Computed values

compound & system & method & remark & vacuum-level shift upon adsorption (vs. the adsorbate-free surface) [eV] \\
\hline
bare, unpassivated (0001) surface of the α polymorph of Al2O3 & intact adsorbed acetone, adsorption density 0.73 nm⁻² & r2SCAN on r2SCAN+rVV10 geometries & - & -1.00 \\
α-cristobalite SiO2 (101) with silanol number αOH = 4.9 nm⁻² (single silanols) & adsorbed product of the step O-Hf(NEtMe)3* + H2 → O-HfH(NEtMe)2* + HNEtMe (earlier: Hf(NEtMe)4 binds at O-H and loses NEtMe as HNEtMe), adsorption density 0.61 nm⁻² & r2SCAN on r2SCAN+rVV10 geometries & the product may have lower forms & -0.32 \\